According to r2SCAN meta-GGA, an O atom (bonded to 1 In and 3 Zn; 2.88 Å from the defect) at interstitial H (charge +1; as a hydroxyl; nearest metals Zn at 2.5 Å, Ga at 2.5 Å, Zn at 2.5 Å, In at 2.7 Å and In at 2.7 Å) in amorphous multicomponent oxide with In, Ga and Zn cations in a mole ratio of 2:1:2 (remark: such values missed their lab check; a learned potential made the glass; includes a lasting rearrangement of the glass) has a quadrupole coupling C_Q of ¹⁷O of -2.30 MHz and a field-gradient asymmetry η of 0.27.
According to LAK on r2SCAN geometries, an O atom (bonded to 2 In, 1 Ga and 1 Zn; to 2 In and 1 Ga without the defect; 3.34 Å from the defect) at an O vacancy (charge 0; the missing O was bonded to 1 In and 2 Ga; nearest metals Ga at 1.6 Å, Ga at 1.8 Å, In at 2.5 Å, Ga at 3.0 Å and Zn at 3.2 Å) in amorphous multicomponent oxide with In, Ga and Zn cations in a mole ratio of 1:3:2 (remark: such values missed their lab check; a learned potential made the glass) has a quadrupole coupling C_Q of ¹⁷O of 3.61 MHz.
At the r2SCAN meta-GGA level, an O atom (of a hydroxyl; neighbours In at 2.14 Å (which has 6 O), In at 2.20 Å (5 O), In at 2.39 Å (6 O); H at 0.974 Å; 0.97 Å from the defect) at an O vacancy holding two H (charge +2; as one H on metal and a hydroxyl; the missing O was bonded to 2 In and 1 Ga; nearest metals Ga at 1.8 Å, In at 2.0 Å, In at 2.3 Å, In at 3.2 Å and In at 3.5 Å) in amorphous multicomponent oxide with In, Ga and Zn cations in a mole ratio of 10:1:1 (remark: such values missed their lab check; a learned potential made the glass) shows a quadrupole coupling C_Q of ¹⁷O of -6.09 MHz and a field-gradient asymmetry η of 0.60.
At the HSE06 on r2SCAN geometries level, an O atom (bonded to 2 Ga and 1 Zn; 3.10 Å from the defect) at an O vacancy (charge +2; the missing O was bonded to 2 Ga and 1 Zn; nearest metals Ga at 2.7 Å, Ga at 3.2 Å, Ga at 3.3 Å, Zn at 3.4 Å and Ga at 3.5 Å) in amorphous Ga-Zn oxide (Ga:Zn = 1:1) (remark: such values missed their lab check; a learned potential made the glass; includes a lasting rearrangement of the glass) shows a quadrupole coupling C_Q of ¹⁷O of 5.76 MHz.
At the HSE06 on r2SCAN geometries level, an O atom (bonded to 2 In and 2 Zn; 3.68 Å from the defect) at an O vacancy (charge +2; the missing O was bonded to 2 In, 1 Ga and 1 Zn; nearest metals Ga at 2.0 Å, In at 2.1 Å, Zn at 2.2 Å, In at 2.2 Å and In at 3.4 Å) in amorphous multicomponent oxide with In, Ga and Zn cations in a mole ratio of 3:2:1 (remark: such values missed their lab check; a learned potential made the glass) shows a quadrupole coupling C_Q of ¹⁷O of -1.75 MHz.
According to r2SCAN meta-GGA, an O atom (bonded to 2 In and 2 Zn at 1.92 to 2.40 Å) in a-InZnO (In:Zn = 1:2) (defect-free, quenched sample 4) (remark: such values missed their lab check; a learned potential made the glass) has a quadrupole coupling C_Q of ¹⁷O of -2.21 MHz and a field-gradient asymmetry η of 0.49.
At the r2SCAN meta-GGA level, an O atom (bonded to 1 In and 3 Zn; 2.98 Å from the defect) at an O vacancy with one H 3.6 Å away (charge -1; as H on metal; the missing O was bonded to 3 In and 1 Ga; the metals nearest to the vacant site are Zn at 1.5 Å, Ga at 1.6 Å, In at 2.5 Å, Zn at 2.8 Å and Zn at 3.5 Å) in amorphous multicomponent oxide with In, Ga and Zn cations in a mole ratio of 3:1:2 (remark: such values missed their lab check; a learned potential made the glass; it may ionize in a larger cell; metals trap two of the electrons, and in HSE06 such forms are almost never as stable as charge +1) shows a quadrupole coupling C_Q of ¹⁷O of 2.07 MHz and a field-gradient asymmetry η of 0.70.
According to r2SCAN meta-GGA, an O atom (of a hydroxyl; neighbours Ga at 1.90 Å (which has 4 O), Zn at 1.98 Å (4 O), Zn at 2.46 Å (3 O); H at 0.987 Å; 0.99 Å from the defect) at interstitial H (charge -1; as a hydroxyl; nearest metals Ga at 2.4 Å, Zn at 2.5 Å, Zn at 2.6 Å, Zn at 2.6 Å and Ga at 2.7 Å) in amorphous Ga-Zn oxide (Ga:Zn = 2:1) (remark: such values missed their lab check; a learned potential made the glass; metals trap two of the electrons; includes a lasting rearrangement of the glass) has a quadrupole coupling C_Q of ¹⁷O of -5.40 MHz and a field-gradient asymmetry η of 0.68.